DFT results

Q: What does HSE06 give for Sr₃Mg₂Ag₂Sb₄ in #164 (in the Sr₃Mg₂Ag₂As₄ lattice)?
A: The calculated smallest valence-to-conduction band gap at the same k-point is 1.378 eV.

Q: What does HSE06 give for In₄Se₃ (tetraindium triselenide) in #58 ([010]–[001] shear strain: +5.4%)?
A: The calculated smallest valence-to-conduction band gap at the same k-point is 0.742 eV, the total energy per atom referenced to zero strain is 5.573 meV atom⁻¹ and the shearing stress is 1.136 GPa.
As measured, unstrained In4Se3 (orthorhombic, Pnnm) has a band gap of 0.64 eV (direct).

Task: estimate the vdW-DF-cx result for C₁₀H₄Cl₄N₂O₂ in #15 (pressurized to 4.5 GPa).
Answer: calculated smallest valence-to-conduction band gap at the same k-point 2.536 eV

Task: estimate the DD-RSH-CAM result for Sr₂SI₂ in #166.
Answer: calculated smallest valence-to-conduction band gap at the same k-point 5.522 eV

Task: estimate the evGW0@r2SCAN result for Cs₃H₂F in #139 (remark: doubtful: differences from other cells or methods may come from unequal k-meshes, smearings or other settings).
Answer: calculated smallest valence-to-conduction band gap at the same k-point 5.243 eV

Q: What does AM05 give for Zn₃SeTe₂ in #21?
A: The calculated smallest valence-to-conduction band gap at the same k-point is 0.301 eV.

Q: What does rVV10 give for C₈H₁₀N₂O₆ in #1 (-1.2% [100] uniaxial strain)?
A: The calculated smallest valence-to-conduction band gap at the same k-point is 2.804 eV.

Task: estimate the N12-SX result for CdI2-type tin diselenide ((101̄0) in-plane biaxial strain of +1.5%).
Answer: calculated smallest valence-to-conduction band gap at the same k-point 1.903 eV and orientationally averaged effective hole mass (harmonic average) 0.438 m_e
Experimentally, unstrained SnSe2 (CdI2 type, P-3m1) has a smallest direct gap of 1.97 eV (single crystal, 77 K, allowed direct transitions, optical absorption edge).

Q: What does MS1 give for CdTiN₂ in #122 (in the ZnTiN₂ lattice)?
A: The calculated smallest valence-to-conduction band gap at the same k-point is 2.983 eV.

Task: estimate the HSEsol result for Mg2ZnHgSSe3 in Pm (at 1 GPa).
Answer: calculated smallest valence-to-conduction band gap at the same k-point 1.782 eV

Q: What does evGW0@r2SCAN give for MgZn₃S₃Se in #8?
A: The calculated smallest valence-to-conduction band gap at the same k-point is 3.750 eV.

Task: estimate the HSEsol result for AlAsO4 in C2221.
Answer: calculated smallest valence-to-conduction band gap at the same k-point 6.129 eV

Task: estimate the SCAN0 result for stannite Cu2CdSnS4 in I-42m (+1% uniaxial strain along [110], other dimensions held).
Answer: calculated smallest valence-to-conduction band gap at the same k-point 1.988 eV
In the lab, unstrained Cu2CdSnS4 (tetragonal, I-42m) shows a band gap of 1.4 eV.

Task: estimate the PBEsol result for RaSb₂O₆ in #162 ((0001) in-plane biaxial strain of -1.5%).
Answer: calculated smallest valence-to-conduction band gap at the same k-point 3.267 eV

Task: estimate the HSE06 result for chalcopyrite zinc silicon phosphide in #122 ((001) in-plane biaxial strain of +1.6%).
Answer: calculated smallest valence-to-conduction band gap at the same k-point 1.835 eV, orientationally averaged effective hole mass (harmonic average) 0.286 m_e, total energy per atom referenced to zero strain 4.242 meV atom⁻¹ and direction-averaged in-plane stress σip (positive for tension) 2.181 GPa
In the lab, unstrained ZnSiP2 (I-42d) shows a hole mass of 0.4 m_e (300 K, Hall effect). In the lab, unstrained ZnSiP2 (chalcopyrite, I-42d) shows a smallest direct gap of 2.96 eV (298 K, at Gamma).

Task: estimate the vdW-DF3-opt1 result for C₁₄H₉I in #62 (pressurized to 6 GPa).
Answer: calculated smallest valence-to-conduction band gap at the same k-point 2.113 eV